Simulation summary

compound	space group	case	method	remark	result
Bi₃Te₂S	No. 164	dilute B substitutional on S	r²SCAN+rVV10	-	heat of solution at saturation 3.58 eV; change of volume -9.7 Å³ per solute atom
Mg₂NiRh₅B₂	No. 127	dilute Cu impurity	r²SCAN	it replaces Ni	heat of solution at saturation 0.05 eV; change of volume 1.3 Å³ per solute atom
SrCo2Ge2	I4/mmm	dilute Cr solute	r²SCAN	it replaces Co	heat of solution at saturation 0.52 eV; change of volume 3.7 Å³ per solute atom; solute moment 3.0 μB
δ-tungsten mononitride	-	dilute O substitutional on N	r²SCAN	-	heat of solution at saturation 2.05 eV; change of volume 2.3 Å³ per solute atom
Cr₂As	No. 189	dilute Ca impurity	r²SCAN	it replaces Cr	heat of solution at saturation 0.66 eV; change of volume 13.2 Å³ per solute atom
WFe₂P₁₂	No. 60	dilute Mn impurity	r²SCAN	it replaces Fe	heat of solution at saturation 0.48 eV; change of volume 3.5 Å³ per solute atom; solute moment 1.1 μB
MnP-type PdGe	Pnma	dilute Ni solute	r²SCAN	it replaces Pd	heat of solution at saturation 0.19 eV; change of volume -5.2 Å³ per solute atom
Ti₂Ag	No. 139	dilute Ta impurity	r²SCAN	it replaces Ti	heat of solution at saturation 0.52 eV; change of volume 0.9 Å³ per solute atom